DFT (PBEsol) gives KInAs (space group C2/m) a wavenumber of the lowest-lying optical phonon at the Brillouin zone centre (negative if imaginary) of 71.63 1/cm.
Stillinger-Weber (force field) gives trigonal HgZn7S6Se2 (space group P3m1) a wavenumber of the lowest-lying optical phonon at the Brillouin zone centre (negative if imaginary) of 27.96 1/cm.
DFT (PBEsol) gives cubic potassium ytterbium bromide (KYbBr3) (space group Pm-3m) a wavenumber of the lowest-lying optical phonon at the Brillouin zone centre (negative if imaginary) of -41.68 1/cm, an average ε∞ of 3.025, a zero-frequency electronic refractive index (directional average) of 1.739 and a birefringence (ne − no) of 0.000.
r2SCAN meta-GGA gives B3AlSb4 (space group Amm2) a wavenumber of the lowest-lying optical phonon at the Brillouin zone centre (negative if imaginary) of 47.96 1/cm.
r2SCAN meta-GGA gives tetragonal Mn2V3Pt2Ni3 intermetallic (space group P4/mmm) (remark: doubtful) a wavenumber of the lowest-lying optical phonon at the Brillouin zone centre (negative if imaginary) of 52.20 1/cm.
rVV10 gives triclinic C10H14O4Pt (space group P-1) (under 1.5 GPa) a wavenumber of the lowest-lying optical phonon at the Brillouin zone centre (negative if imaginary) of 67.46 1/cm.
r2SCAN meta-GGA predicts that tetragonal C4H12Cl2CoN20 (space group P4nc) (under 16 GPa) has a wavenumber of the lowest-lying optical phonon at the Brillouin zone centre (negative if imaginary) of 65.98 1/cm.
DFT (PBEsol) predicts that tetragonal Ti10Zn8InGa intermetallic (space group I4/mmm) has a wavenumber of the lowest-lying optical phonon at the Brillouin zone centre (negative if imaginary) of 65.48 1/cm.
Tersoff (force field) gives SiGe (space group P-6m2) a wavenumber of the lowest-lying optical phonon at the Brillouin zone centre (negative if imaginary) of 84.63 1/cm.
PET-OMat-S (machine-learned potential) predicts that Zr3ScPt4Pd8 (space group I4/mmm) has a wavenumber of the lowest-lying optical phonon at the Brillouin zone centre (negative if imaginary) of 87.54 1/cm.
SevenNet-0 (machine-learned potential) gives ZnTiF6 (space group P-31c) a wavenumber of the lowest-lying optical phonon at the Brillouin zone centre (negative if imaginary) of 79.26 1/cm.
DFT (PBEsol) gives tetragonal Cu2SnSiP4 (space group I-4) a wavenumber of the lowest-lying optical phonon at the Brillouin zone centre (negative if imaginary) of 91.68 1/cm.